{"formula": "Hg3Zn2CdS3Se3", "sg": "P31m", "xc": "RPBE", "calculated widest gap near the Fermi level [eV]": 0.569, "calculated gap between filled and empty levels [eV]": 0.569}
{"formula": "InAl5As6", "sg": "No. 8", "case": "Zn_{Al} (site 1 of 5), 20% Zn doping", "xc": "DFT (LDA)", "calculated widest gap near the Fermi level [eV]": 1.187, "calculated gap between filled and empty levels [eV]": 0.000}
{"formula": "ordered Ge0.25Si0.75O2", "sg": "No. 5", "case": "Vac_{O}⁰ (site 1 of 4), supercell size: 24 atoms", "xc": "HSE06@PBE", "calculated widest gap near the Fermi level [eV]": 6.204, "calculated gap between filled and empty levels [eV]": 6.204}
{"formula": "InAl3O6", "sg": "R3", "case": "Ge substituting for Al (site 2 of 3), 1 in 12", "xc": "DFT (LDA)", "calculated widest gap near the Fermi level [eV]": 2.762, "calculated gap between filled and empty levels [eV]": 0.000}
{"formula": "scandium orthoaluminate (ScAlO3)", "sg": "No. 8", "case": "Ti_{Sc} (4-fold site), 25% Ti doping", "xc": "DFT-PBEsol", "calculated widest gap near the Fermi level [eV]": 3.064, "calculated gap between filled and empty levels [eV]": 0.144}
{"formula": "cubic perovskite caesium cadmium fluoride", "case": "Cu_{Cd}, on 1 of 8 sublattice sites", "xc": "PBE+D3", "calculated widest gap near the Fermi level [eV]": 2.297, "calculated gap between filled and empty levels [eV]": 0.000}
{"formula": "ordered Sn0.2Si0.8C", "sg": "No. 119", "case": "Si_{C}⁰ (site 2 of 3), supercell size: 50 atoms", "xc": "DFT-PBE", "calculated widest gap near the Fermi level [eV]": 0.952, "calculated gap between filled and empty levels [eV]": 0.952}
{"formula": "ordered W0.5Mo0.5O3", "sg": "No. 85", "case": "Mo_{W}⁰, supercell size: 32 atoms", "xc": "DFT-PBEsol", "calculated widest gap near the Fermi level [eV]": 0.716, "calculated gap between filled and empty levels [eV]": 0.716}